r2SCAN+rVV10 on r2SCAN geometries predicts that an extra Ga atom in organosilicate glass (SiCOH) with one methyl group to three Si (mean over cells' lowest sites) (remark: not checked against measurements; the glass is a bond-switching model; inside a band) has a transition level above valence band (+2/+1) of -0.10 eV. r2SCAN+rVV10 gives the band of the antisymmetric C-H stretch of CH3 bonded to Si (6 modes per cell) at the reacting site after the step Si-H* + SiMe3(NMe2) → Si-SiMe3* + HNMe2 on H-passivated Si0.5Ge0.5(100)-2×1 surface with one H atom per dimer atom (slab model with a cell area of 1.2 nm²) (remark: one random arrangement of the alloy; the product may have lower forms) a mean length of the stretching bonds of 1.094 Å and a Cartesian force constant between the bond's two atoms (along the bond) of 30.1 eV/Å². rev-vdW-DF2 with HSE06 band edges predicts that substitutional germanium on the tantalum site (Ge_Ta) in anosovite-type Ta3N5 (8f Wyckoff site, 6 N neighbours at a mean 2.09 Å, elemental reservoirs) (remark: not checked against measurements) has a formation energy with Fermi level in mid gap of 4.68 eV and a most stable charge with Fermi level in mid gap of -1 e. HSE06 on r2SCAN geometries predicts that an H atom (of a hydroxyl; nearest O at 0.975 and 2.26 Å; its O has Ga at 1.98 Å (which has 5 O), In at 2.21 Å (5 O), In at 2.54 Å (6 O)) at interstitial H (charge +1; as a hydroxyl; nearest metals Ga at 2.5 Å, In at 2.7 Å, In at 2.8 Å, Ga at 3.1 Å and In at 3.1 Å) in amorphous-phase InGaZnO4 (remark: such values missed their lab check, which had only other elements; a learned potential made the glass) has a quadrupole coupling C_Q of ²H of 0.271 MHz and a field-gradient asymmetry η of 0.03. r2SCAN+rVV10 predicts that an O atom (in H3OSi; bonded to H and Si; accepting an H bond from O, donating an H bond to O) of the adsorbed product of the step O-SiH2I* + H2O → O-SiH2(OH)* + HI (earlier: SiH2I2 binds at O-H and loses I as HI) on α-cristobalite SiO2(101) with 4.9 single silanols per nm² (coverage 0.61 per nm²) (remark: the product may have lower forms) has a bond length O-H of 0.97 Å, a bond length O-Si of 1.64 Å, a hydrogen-bond length from H to its acceptor (accepted from O) of 1.81 Å, a hydrogen-bond length from H to its acceptor (donated to O) of 1.97 Å and a height above the adsorbate-free surface's top heavy atom of 1.1 Å. harmonic transition-state theory on r2SCAN+rVV10//rev-vdW-DF2 gives MoF6* → MoF5* + F* on the Mo/N-terminated β-Mo2N(001) surface (remark: the same calculation in rev-vdW-DF2 missed its lab check on barriers; may include the slab's own magnetism; the barrier may be too low, as DFT didn't follow the whole path) a log10 of the forward rate constant in s⁻¹ (200 °C) of 8.5, a log10 of the forward rate constant in s⁻¹ (300 °C) of 9.1, a log10 of the forward rate constant in s⁻¹ (400 °C) of 9.6, a log10 of the backward rate constant in s⁻¹ (300 °C, per site at unit coverages) of -10.2 and a log10 of the reaction probability per collision from the gas (300 °C) of 0.0. RPBE predicts that interstitial B at the (211) TB in C11b-type MoSi2 (A = 0.85 nm² per solute) (remark: not checked against measurements) has a segregation energy from an interstitial site in bulk MoSi2 (negative if bound) (most stable site) of -1.26 eV. transition-state theory on rev-vdW-DF2//r2SCAN+rVV10 gives the reaction N-H* + MoCl5 → N-MoCl4* + HCl at a full inhibitor layer of octylphosphonic acid (bound by OctPO3H2 + NH2* → PC8H18O3* + NH3; 4.3 per nm²), less one molecule per cell, on amorphous Si3N4 surface with 4.3 NH2 nm⁻² and 4.3 NH nm⁻² (1.16 nm² supercell, gas pressure 10 Pa) (remark: not checked against measurements; a higher saddle may lie on the way; from a constrained structure, not a true saddle; its edge-sharing tetrahedra may be unusually reactive; one patch of a glass that a learned potential made; the reference layer relaxed to a lower form; the slab has a lower form; with estimated vibrations) a log10 of the rate constant of the reaction from the adsorbed state in s⁻¹ (400 °C) of -15.3. binary-encounter-Bethe (BEB) theory on Hartree-Fock orbitals with an ωB97M-V threshold gives gaseous LaCl3(OH2) (name: aquatrichlorolanthanum) (remark: not checked against measurements; Hartree-Fock's electronic state may differ from DFT's) a total electron-impact ionization cross section at 12 eV of 0.284 Å², a total electron-impact ionization cross section at 15 eV of 2.84 Å², a total electron-impact ionization cross section at 20 eV of 6.80 Å², a total electron-impact ionization cross section at 30 eV of 11.7 Å², a total electron-impact ionization cross section at 50 eV of 15.8 Å² and a total electron-impact ionization cross section at 70 eV of 16.6 Å². detailed balance with unit sticking on r2SCAN+rVV10//rev-vdW-DF2 gives SiF3N(CH3)2(ads) on Si-terminated TiSi2(111), C54 phase (remark: the same calculation in rev-vdW-DF2 missed its lab check on binding energies) a log10 of the desorption rate constant in s⁻¹ (200 °C) of 11.8, a log10 of the desorption rate constant in s⁻¹ (300 °C) of 12.6 and a log10 of the desorption rate constant in s⁻¹ (400 °C) of 13.2. DFT (r2SCAN) predicts that cleavage through a sheet of Pb on Cu sites in the (111) plane of Cu [Fm-3m] (4.52 Pb per nm² or 1 per 4 primitive cells of the plane, neutral cell, cut between atomic planes 2.06 Å apart) (remark: not checked against measurements) has a relaxed work of separation (both faces together) of 1.261 J/m². HISS gives O_i in a-In-Ga-Zn-O (In:Ga:Zn = 4:1:1) (at a site where it relaxes in charge state 0 to a peroxide ion, with O–In bonds of 2.10 and 2.37 Å on one O and 2.23 and 2.28 Å on the other) (remark: a learned potential made the glass; not checked against measurements, and a related check on crystals missed; one site in one model) a transition level below conduction band (0/-2) of 1.31 eV and a transition level above valence band (0/-2) of 1.88 eV. PBEsol on r2SCAN geometries gives slip by [001] on (110) in NiAl [Pm-3m] (under 3% tensile strain along the plane's normal, counting the work against that constant stress) (remark: not checked against measurements) a unstable stacking fault energy (relaxed only along the normal) of 971 mJ/m². PBE0-D3(BJ) on r2SCAN+rVV10 geometries gives one N2 molecule in vitreous Al2O3 (remark: not checked against measurements; a learned potential made the glass; for the intact gas, which may also react with the glass) a solution energy at the lowest site (from the free gas, negative if bound, median over 5 cells) of 0.81 eV. DFT (r2SCAN) gives Pca2_1 ZrO2:(Al,Sc) with 3.12% Al and 3.12% Sc on the cation sublattice and 1.56% charge-compensating V_O on the O sublattice (fully relaxed Zr30AlScO63 supercell, one special quasi-random structure) a mean static permittivity (at fixed strain) of 26.5, a static permittivity along the long axis a (at fixed strain) of 22.1, a static permittivity along b (at fixed strain) of 27.4 and a static permittivity along the polar axis c (at fixed strain) of 30.2. DFT (LDA) gives wurtzite GaN with 8.33% Be and 8.33% Ge on the cation sublattice (fully relaxed Ga40Be4Ge4N48 supercell, one special quasi-random structure) (remark: the same calculation in r2SCAN+rVV10 missed its lab check) an optical permittivity perpendicular to c of 5.64 and an optical permittivity along c of 5.85. DFT (r2SCAN) gives substitutional cobalt on the gallium site (Co_Ga) in GaN (lowest formation energy configuration for each q) (remark: not checked against measurements) a relaxation volume (charge -1, Fermi level at the valence band top) of 1.4 Å³, a relaxation volume (charge -1, Fermi level at the conduction band bottom) of -4.3 Å³, a slope of the formation energy with tensile biaxial strain in the (001) plane (charge -1, Fermi level at the valence band top) of 3 meV/% and a slope of the formation energy with tensile strain under uniaxial stress along [100] (charge -1, Fermi level at the valence band top) of 1 meV/%. r2SCAN-D4//PBE0-D3(BJ) predicts that the gas-phase reaction Sr(NMe2)2 → Sr(NMe2) + NMe2 (remark: not checked against measurements) has a bond dissociation enthalpy at 298 K of 228.9 kJ/mol. r2SCAN + dilute-defect thermodynamics gives interstitial silicon (Si_i) in Hf2Si [I4/mcm, #140] (in an interstitial hole (non-split), lowest formation energy among the sites found) (remark: not checked against measurements) an effective (Arrhenius) formation energy at 300 °C (stoichiometric crystal) of 4.72 eV, an effective (Arrhenius) formation energy at 300 °C (0.2 at.% excess Hf) of 7.34 eV and an effective (Arrhenius) formation energy at 300 °C (0.2 at.% excess Si) of 2.92 eV. DFT (LDA) predicts that Cr-substituted polar orthorhombic ZrO2 with Cr on 6.25% of cation sites and 1.56% of the O sites vacant to compensate it (no applied stress, one quasirandom Zr30Cr2O63 supercell, single-domain homogeneous reversal, Pbcm-mediated, O crossing from one side of the cation planes to the other) (remark: not checked against measurements) has a switching barrier of 159.6 meV per formula unit, an energy of the reversed state relative to the start, with the dopants left in place of 30.3 meV per formula unit and a spontaneous polarization (half the charge switched along c) of 73.1 μC/cm². PBE0-D3(BJ)//ωB97X-D3(BJ) predicts that ion-pair dissociation of gaseous TeO into Te⁺ and O⁻ by electron impact (remark: not checked against measurements) has a thermochemical threshold energy at 0 K of 11.31 eV. one-shot HSE06 on r2SCAN+rVV10 orbitals and geometries gives a free-standing rutile (P42/mnm) TiO2(110) slab with 4 cation layers (2×1 slab, coverage of 4 HF per 38 Å² on each face) (remark: not checked against measurements; some molecules are loosely bound and turn easily; sensitive to the arrangement of H; one-shot gaps come out too wide in this compound; the k-mesh can miss a band edge) an electron affinity (from the bulk band edge, mean of both faces) of 5.11 eV. DFT (r2SCAN) gives an O atom (bonded to 1 In, 2 Ga and 1 Zn; 2.70 Å from the defect) at interstitial H (charge -1; as H on metal; nearest metals Ga at 1.6 Å, Zn at 2.1 Å, Ga at 2.6 Å, Zn at 2.7 Å and Ga at 3.1 Å) in amorphous In-Ga-Zn oxide (In:Ga:Zn = 1:1:2) (remark: not checked against measurements; a learned potential made the glass; usually not the lowest form at this charge; without the cell's charged background, about 0.2 eV higher per unit of positive charge; with the core hole its sign may differ) an initial-state O 1s binding-energy shift (relative to its element's mean in the defect-free film) of 0.49 eV and an initial-state O 1s binding-energy shift (relative to the same atom without the defect) of -0.10 eV. PBEsol on HSE06 geometries predicts that tungsten at an interstitial site (W_i) in monoclinic HfO2 (charge -1, spin 1/2, about C1 symmetry, nucleus: Hf with 7 O at 2.04 to 2.23 Å, 5.24 Å from the atom with the most spin) (remark: hardly checked against measurements for such a metal; the isotropic part lacks core polarization) has an isotropic ¹⁷⁷Hf hyperfine coupling a of 13.6 MHz and an axial ¹⁷⁷Hf hyperfine coupling b (A∥ = a + 2b) of 1.26 MHz. hybrid DFT (HSE06) gives chlorine on a lattice site (Cl_Si) in Si (lowest formation energy configuration for each q) a relaxation volume (charge +2, Fermi level at the valence band top) of 11.0 Å³, a relaxation volume (charge +2, Fermi level at the conduction band bottom) of 5.3 Å³, a slope of the formation energy with tensile biaxial strain in the (001) plane (charge +2, Fermi level at the valence band top, minimum over orientations) of -97 meV/%, a slope of the formation energy with tensile biaxial strain in the (001) plane (charge +2, Fermi level at the valence band top, maximum over orientations) of -59 meV/%, a slope of the formation energy with tensile strain under uniaxial stress along [110] (charge +2, Fermi level at the valence band top, minimum over orientations) of -46 meV/% and a slope of the formation energy with tensile strain under uniaxial stress along [110] (charge +2, Fermi level at the valence band top, maximum over orientations) of -9 meV/%. DFT (r2SCAN) predicts that an O atom (bonded to 4 In; 3.53 Å from the defect) at interstitial H (charge +1; as a hydroxyl; nearest metals In at 2.7 Å, In at 2.7 Å, In at 2.8 Å, In at 2.8 Å and In at 2.9 Å) in amorphous In-Ga-Zn oxide (In:Ga:Zn = 10:1:1) (remark: not checked against measurements; a learned potential made the glass; without the cell's charged background, about 0.2 eV higher per unit of positive charge; with the core hole its sign may differ) has an initial-state O 1s binding-energy shift (relative to its element's mean in the defect-free film) of -0.08 eV and an initial-state O 1s binding-energy shift (relative to the same atom without the defect) of 0.27 eV. r2SCAN ΔSCF on HSE06 geometries gives a Si atom (bonded to 2 O at 1.65 to 1.66 Å and 2 Si at 2.34 to 2.35 Å; 0.6 Å into the Si from the interface) in a stack of SiO2 layer on the (001) surface of silicon (remark: atoms' shifts narrowly missed their lab check; one small model of the interface; the frozen core made Si's shifts 12% too large in test molecules) a core-level Si 2p binding-energy shift (relative to the mean line inside the Si) of 1.96 eV. DFT (r2SCAN) gives C_i migration in CoSi [P2_13, #198] (at the top of the highest barrier on the 3D diffusion pathway, 2 Co and 2 Si neighboring C) a vibrational energy ħω of C in the fixed host (lower of two modes across the path) of 96 meV and a vibrational energy ħω of C in the fixed host (higher of two modes across the path) of 104 meV. r2SCAN ΔSCF gives an O atom (bonded to 2 Zr at 2.14 to 2.37 Å and 2 Hf at 2.14 to 2.15 Å; 3.3 Å from the defect's centre; 3.9 Å into the orthorhombic Hf0.5Zr0.5O2 from the electrode's outer plane that the polarization points away from) at N on O's site (1.4 Å outside the electrode's outer plane that the polarization points away from) in a stack of orthorhombic Hf0.5Zr0.5O2 slab between the (111) surfaces of two TiN electrodes (remark: atoms' shifts narrowly missed their lab check; one small model of the interface; the stack's own moments are left out; the shift's zero is unsure by a few tenths of an eV) a core-level O 1s binding-energy shift (relative to the mean line 3 to 5.5 Å from the metal in the orthorhombic Hf0.5Zr0.5O2 without the defect) of 0.10 eV. transition-state theory on r2SCAN+rVV10 predicts that the reaction pyridine → C5H4N* + H* (by C-H scission, on the surface's metal atoms) on clean TiN(100) (1.16 nm² supercell, gas pressure 10 Pa) (remark: this method missed its lab check on sticking probabilities; its electronic state is in doubt) has a Arrhenius activation energy of the reaction from the adsorbed state (250 °C) of 1.22 eV, a log10 of the prefactor of the reaction from the adsorbed state in s⁻¹ (250 °C) of 14.2, a log10 of the rate constant of the reaction from the adsorbed state in s⁻¹ (250 °C) of 2.5, a log10 of the reverse rate constant in s⁻¹ (250 °C) of 6.9 and a log10 of the reaction probability per collision (250 °C) of -3.1. LAK on r2SCAN geometries gives a Ga atom (bonded to 4 O; 3.53 Å from the defect) at an O vacancy (charge 0; the missing O was bonded to 3 Ga; nearest metals Ga at 1.5 Å, Ga at 1.8 Å, Ga at 2.1 Å, Ga at 3.2 Å and Ga at 3.5 Å) in amorphous In-Ga oxide (In:Ga = 1:5) (remark: such values missed their lab check; a learned potential made the glass) a quadrupole coupling C_Q of ⁷¹Ga of -16.8 MHz. PBE0-D3(BJ)//ωB97X-D3(BJ) gives dissociative ionization of gaseous La(OH)2 to La(OH)⁺ + OH + 2e⁻ by electron impact (remark: not checked against measurements) a thermochemical threshold energy at 0 K of 10.44 eV.